First-principles data

According to rev-vdW-DF2, H substituting for one Ru atom at a depth of 2.2 Å in Ru/Si-terminated RuSi(110) (CsCl structure) (side-of-vacancy site for H, vacancy formation energy included) has a Δz of H from the topmost clean-surface atoms (positive outward) of -2.05 Å, an off-site displacement of H of 1.23 Å, a distance from the hydrogen atom to its nearest ruthenium neighbor of 1.64 Å, a q_Bader(H) of -0.24 e and a maximum host-atom displacement of 0.15 Å. According to rev-vdW-DF2, H in place of one Rh atom 1.2 Å below the Rh(110) surface (H sits at the side of the vacancy, whose formation is included) has a Δz of H from the topmost clean-surface atoms (positive outward) of 0.39 Å, an off-site displacement of H of 1.80 Å, a distance from the hydrogen atom to its nearest rhodium neighbor of 1.78 Å, a q_Bader(H) of -0.15 e and a maximum host-atom displacement of 0.26 Å. At the rev-vdW-DF2 level, H_Ta in TaSi₂(101̄2) (Si-terminated, site depth 1.2 Å) (side-of-vacancy site for H, vacancy formation energy included) (remark: metastable, as the impurity lies lower away from the site) shows a Δz of H from the topmost clean-surface atoms (positive outward) of -0.07 Å, an off-site displacement of H of 1.90 Å, a distance from the hydrogen atom to its nearest silicon neighbor of 1.68 Å, a distance from the hydrogen atom to its nearest tantalum neighbor of 1.95 Å, a q_Bader(H) of -0.53 e and a maximum host-atom displacement of 0.55 Å. According to rev-vdW-DF2, subsurface interstitial H under the Al-terminated NiAl(100) surface (the most weakly bound atom of an adsorbed layer of 10.6 H atoms/nm² (7 per cell), with the others left on the surface, most stable site 2.15 to 4.3 Å deep) has a Δz of H from the topmost clean-surface atoms (positive outward) of -4.29 Å, a distance from the hydrogen atom to its nearest nickel neighbor of 1.61 Å, a shortest distance from this hydrogen atom to another hydrogen atom of the layer of 5.53 Å and a q_Bader(H) of -0.60 e. According to rev-vdW-DF2, H in place of one Si atom 3.1 Å below the Ni-terminated δ-Ni2Si(100) surface (axes b < a < c, H sits at the side of the vacancy, whose formation is included) has a Δz of H from the topmost clean-surface atoms (positive outward) of -3.61 Å, an off-site displacement of H of 1.12 Å, a distance from the hydrogen atom to its nearest nickel neighbor of 1.73 Å, a q_Bader(H) of -0.15 e and a maximum host-atom displacement of 0.24 Å. According to rev-vdW-DF2, the saddle point for H diffusing into ferromagnetic Ni(111) (14.7 hydrogen adatoms per square nanometer (7 per cell), all left on the surface but the most weakly bound, which is between its best surface site and its best buried site no deeper than 2.15 Å) (remark: the saddle leads to a state with another adatom moved) has a Δz of H from the topmost clean-surface atoms (positive outward) of -0.18 Å, a distance from the hydrogen atom to its nearest nickel neighbor of 1.55 Å, a shortest distance from this hydrogen atom to another hydrogen atom of the layer of 2.71 Å, a q_Bader(H) of -0.22 e and a change in slab magnetic moment of -3.9 μB.